When a substrate-free HfO$_{2}$ film with a thickness of 8 cation layers, cut parallel to the (111) plane of the polar Pca21 crystal (polar axis ∥ c, adsorbate-free) is calculated with r2SCAN+rVV10 (remark: not checked against measurements), the normalised mid-film polar displacement δ/δ$_{bulk}$ along the bulk displacement direction is 75 %, the absolute in-plane polar displacement of the cations with respect to the anions at mid-film is 0.220 Å and the u$_{cation}$ − u$_{anion}$ at the slab center, projected on the normal pointing to the positive face is 0.063 Å. When an O atom (neighbours Ga at 1.89 Å (which has 3 O), Ga at 1.93 Å (4 O), Ga at 2.09 Å (5 O), In at 2.35 Å (6 O); 3.69 Å from the defect) at an O vacancy holding one H (charge 0; as H on metal; the missing O was bonded to 2 Ga; nearest metals Ga at 1.6 Å, Ga at 1.9 Å, Ga at 2.6 Å, In at 3.2 Å and Ga at 3.5 Å) in amorphous In-Ga oxide (In:Ga = 1:2) is calculated with LAK on r2SCAN geometries (remark: not checked against measurements; a learned potential made the glass; it may ionize in a larger cell; this form is never the stable one in HSE06), the oxygen-17 isotropic hyperfine coupling (HFC) is -60.1 MHz, the ¹⁷O hyperfine principal value (smallest in magnitude) is -49.8 MHz, the oxygen-17 principal hyperfine parameter A of intermediate magnitude is -50.0 MHz and the ¹⁷O HFC tensor principal value of greatest magnitude is -80.6 MHz. We ran scalar-relativistic r2SCAN on an isolated neutral Cl–Ge atom pair (lowest state found, a positive value means Ge is the positive end of the dipole) and found that its dipole moment at R = 1.1 Å is -2.71 D, its dipole moment at R = 1.2 Å is -2.82 D, its dipole moment at R = 1.3 Å is -2.76 D, its dipole moment at R = 1.4 Å is -2.55 D, its dipole moment at R = 1.5 Å is -2.22 D and its dipole moment at R = 1.6 Å is -1.79 D. We ran DD-RSH-CAM on a niobium-on-zirconium substitution in rhombohedral ordered PbZr$_{0.5}$Ti$_{0.5}$O$_{3}$ [R3m] (remark: this method missed its lab check on levels) and found that its zero-phonon line for hole capture in charge state 0 is 3.24 eV, its E$_{rel}$ (h⁺ capture at q = 0) is 1.00 eV, its average phonon energy for hole capture in charge state 0 is 79 meV, its lower limit on the Huang–Rhys factor for hole capture by a center of charge 0 is 12.6, its classical activation energy for non-radiative capture of a hole by the defect with charge 0 is 1.26 eV and its peak emission energy E$_{em}$ for hole capture at charge 0 (if radiative) is 2.24 eV. When a carbon-on-germanium substitution in α-quartz GeO$_{2}$ is calculated with r2SCAN meta-GGA, the minimum C–O interatomic distance in charge state 0 is 1.39 Å and the off-centre displacement of the C atom at charge 0 is 0.12 Å. We ran r2SCAN+rVV10 on a surface Mo atom (bonded to 10 Mo, and to O of the adsorbate; 0.1 Å above the adsorbate-free surface's top heavy atom; one of 4 alike) beside reacted Si(nPr)(OMe)3 (split into C5H13O2Si (on Mo) and CH3O (on Mo)) on bare Mo(110) (coverage 0.65 per nm²) (remark: other products may be lower) and found that its smallest bond length d(Mo–Mo) is 2.66 Å, its largest bond length d(Mo–Mo) is 3.23 Å and its molybdenum–oxygen bond distance to the adsorbate is 2.42 Å. We ran B2GP-PLYP-D3(BJ)//ωB97X-D3(BJ) on the gas-phase ion-pair formation e⁻ + CHI3 → CI3⁺ + H⁻ + e⁻ (remark: not checked against measurements) and found that its thermochemical onset at 0 K is 10.63 eV. We ran r2SCAN+rVV10 on a 3-atom Ir cluster on Si(100)-(2×1), with one NH2 and one H on each dimer, and every NH2 on the same side of the row (lowest form found, including any reaction with the surface) (remark: this method missed its lab check; may include a change of the surface itself; an atom lies within the surface; it reacts with the surface, and a lower structure may well be missing) and found that its energy per atom relative to the bulk metal is 1.04 eV and its binding energy per atom relative to free atoms (positive = bound) is 6.54 eV.